Computed values

Formula & Space group & Method & Bulk modulus [GPa] \\
\hline
Cd$_{2}$Se$_{7}$Zn$_{5}$ & R3m & Stillinger-Weber (force field) & 62 \\
K3H2F & P-3m1 & DFT (PBEsol) & 20 \\
Ta$_{3}$Te$_{4}$ & P6$_{3}$/m & PET-MAD-S 1.6 (machine-learned potential) & 63 \\
CuYGe & P63mc & HISS & 80 \\